rhombohedral indium scandium zinc oxide InScZnO4 (space group R3m, No. 160) (+1.5% uniaxial strain along [1-100]) was studied in DFT-HSE06, where its calculated direct gap E_g,dir equals 3.453 eV.
Within PBE0@PBE, orthorhombic SnGeO4 (space group Pnc2, No. 30) (-3% biaxial strain in the (001) plane) is found to have a calculated direct gap E_g,dir of 4.287 eV.